Computed values

[PBEsol+D3] HgClI (P-4m2): calculated direct gap E_g,dir = 0.763 eV
[DFT-PBEsol] Ba2ZrPbO6 (P4/mmm), +2.4% biaxial strain in the (001) plane, other dimensions held: average electron effective mass = 0.18 m0
[CHGNet 0.3.0 (machine-learned potential)] Ag2NiAl (P3m1), at 2.5 GPa: atomic volume = 15.1 Å³ per atom
[DFT-PBE] Mg3Zn3S5Se (P3m1), -1.5% uniaxial strain along [11-20]: directionally averaged hole effective mass (harmonic mean) = 0.446 m0, E_strained − E_unstrained = 1.158 meV atom⁻¹, uniaxial tensile stress (negative in compression) = -1.068 GPa
[DFT-r2SCAN] Mg4GeSiO8 (P3m1), +1.6% uniaxial strain along [0001]: mean ε_trans = -0.370 %
[SevenNet-l3i5 (machine-learned potential)] SnSi11 (R3), +4.5% biaxial strain in the (0001) plane: atomic volume = 22.9 Å³ per atom
[DFT-PBE] ZrAgZnC2 (I-4m2): mean density of states in a window of roughly ±0.2 eV centred on E_F = 0.436 states/eV per atom
[GFN1-xTB (tight binding)] zinc-blende Sn0.5Ge0.5: atomic volume = 28.3 Å³ per atom